Calculations on bcc Mo Σ5 (310)[001] symmetrical tilt grain boundary with S impurity (Mo substitutional site, 1.2 Å off the boundary plane, 1 solute/0.78 nm²) with r2SCAN (remark: this method missed its lab check) yield a segregation energy from substitutional solution in bulk molybdenum (negative when the solute is bound) of -1.69 eV.